First-principles data

compound & space group & case & method & remark & result \\
\hline
Ta$_4$NbC$_4$ & I4/m & - & r2SCAN & - & density of states within about 0.4 eV of the Fermi level 0.333 states/eV per atom \\
Hf3Zr3NiSb2 & P31m & neutral Zr vacancy, 27-atom cell & HSE06 & - & density of states within about 0.4 eV of the Fermi level 0.578 states/eV per atom \\
Au14ZnIn & P4/mmm & neutral H interstitial, 32-atom cell & optB86b-vdW & - & density of states within about 0.4 eV of the Fermi level 0.308 states/eV per atom \\
Ba$_2$CuGa$_7$ & Cmm2 & substitutional Sn impurity at the Ga site (Sn$_\text{Ga}$) (site 1 of 5), 1 out of 21 & BEEF-vdW & doubtful & density of states within about 0.4 eV of the Fermi level 0.347 states/eV per atom \\
Ba$_2$Ga$_3$Sn & Pmm2 & neutral Sn on the Ga site (Sn$_\text{Ga}$) (next to 2 Ga and 1 Sn), 24-atom supercell & HSE06 & - & density of states within about 0.4 eV of the Fermi level 0.347 states/eV per atom \\
Fe$_3$Pt$_4$PdNi$_4$ & Pm & neutral C interstitial (C$_\text{i}$), 24-atom supercell & PBEsol & - & density of states within about 0.4 eV of the Fermi level 0.961 states/eV per atom; spin polarisation near the Fermi level -47.43 %; net spin moment of the cell 25.14 μB; largest spin moment on one atom 3.094 μB \\
Ru$_2$Al$_3$ & I4/mmm & - & LDA & - & density of states within about 0.4 eV of the Fermi level 0.341 states/eV per atom \\
IrCo$_2$Ni & P4/mmm & substitutional Rh impurity at the Co site (Rh$_\text{Co}$), 1 out of 16 & PBEsol & - & density of states within about 0.4 eV of the Fermi level 1.339 states/eV per atom; spin polarisation near the Fermi level -16.57 %; net spin moment of the cell 31.2 μB; largest spin moment on one atom 1.647 μB \\
LaYOs$_4$ & F$\bar{4}$3m & substitutional Lu impurity at the Y site (Lu$_\text{Y}$), 1 out of 4 & PBEsol & - & density of states within about 0.4 eV of the Fermi level 1.089 states/eV per atom \\
CeCd$_3$ & I4/mmm & - & HSE06 & - & density of states within about 0.4 eV of the Fermi level 0.285 states/eV per atom; spin polarisation near the Fermi level 3.13 %; largest spin moment on one atom 0.991 μB \\
RhPd$_3$ & Pm$\bar{3}$m & neutral H interstitial (H$_\text{i}$), 32-atom supercell & HSE06 & - & density of states within about 0.4 eV of the Fermi level 1.025 states/eV per atom \\
SrNbO$_3$ & I4/mcm & neutral H interstitial (H$_\text{i}$), 30-atom supercell & optB88-vdW & - & density of states within about 0.4 eV of the Fermi level 0.240 states/eV per atom \\
Ta$_4$AlS$_8$ & I$\bar{4}$m2 & - & r2SCAN+SOC & - & density of states within about 0.4 eV of the Fermi level 0.391 states/eV per atom \\
NaCl-type hafnium(IV) carbide & - & neutral N interstitial (N$_\text{i}$), 54-atom supercell & r2SCAN & - & density of states within about 0.4 eV of the Fermi level 0.153 states/eV per atom \\
Sc$_7$Cl$_{12}$ & R$\bar{3}$ & substitutional Al impurity at the Sc site (Al$_\text{Sc}$) (6-fold site), 1 out of 14 & PBEsol & - & density of states within about 0.4 eV of the Fermi level 0.684 states/eV per atom \\
Pt$_5$Se$_3$S & P1 & - & r2SCAN & - & density of states within about 0.4 eV of the Fermi level 0.303 states/eV per atom; energy of mixing from Pt5Se4 and Pt5S4 in the P21/c structure 4.707 meV/atom \\
Nb$_{14}$ZnSn & P4/mmm & neutral Nb vacancy defect (v$_\text{Nb}$) (site 1 of 5), 32-atom supercell & HSE06 & - & density of states within about 0.4 eV of the Fermi level 0.825 states/eV per atom \\
Y$_4$AsTe$_3$ & Cmmm & neutral Te vacancy defect (v$_\text{Te}$) (site 2 of 2), 32-atom supercell & r2SCAN & - & density of states within about 0.4 eV of the Fermi level 0.480 states/eV per atom \\
Y$_2$Ni$_4$CuP$_3$ & P$\bar{4}$m2 & neutral Cu on the Ni site (Cu$_\text{Ni}$) (site 3 of 3), 40-atom supercell & HISS & - & density of states within about 0.4 eV of the Fermi level 0.287 states/eV per atom \\
LaRhIn$_2$ & Cmcm & substitutional Ru impurity at the Rh site (Ru$_\text{Rh}$), 1 out of 8 & PBEsol & - & density of states within about 0.4 eV of the Fermi level 0.468 states/eV per atom \\
TiW2Re4 & I4mm & - & r2SCAN & - & density of states within about 0.4 eV of the Fermi level 0.698 states/eV per atom \\
Pt$_3$CuAl$_6$ & P3m1 & - & HSE06 & - & density of states within about 0.4 eV of the Fermi level 0.154 states/eV per atom \\
ZrNbNi$_2$Ge$_4$ & P4mm & neutral Ge vacancy defect (v$_\text{Ge}$) (site 1 of 3), 32-atom supercell & r2SCAN & - & density of states within about 0.4 eV of the Fermi level 0.534 states/eV per atom; spin polarisation near the Fermi level -8.87 %; net spin moment of the cell 4.138 μB; largest spin moment on one atom 0.433 μB \\
ZrTa$_2$N & P4/nmm & - & SG4 & - & density of states within about 0.4 eV of the Fermi level 0.639 states/eV per atom \\